DFT (r2SCAN) run on TiTa5C6 (space group C2/m), (10-1) surface finished: surface formation energy = 1.8 J m-2
DFT (r2SCAN) run on Mg2IrSn (space group P63/mmc), (10-11) surface finished: surface formation energy = 1.2 J m-2
r2SCAN+rVV10 run on La2NiZn (space group P2_1/m), (20-1) surface, NM calculation finished: surface formation energy = 0.9 J m-2
r2SCAN+rVV10 run on β-silicon nitride (space group P6_3/m), (11-20) surface finished: surface formation energy = 2.4 J m-2 [measured: Si3N4 (phase not stated): mean surface energy 1.8 J/m² (powder, clean, not oxidised)]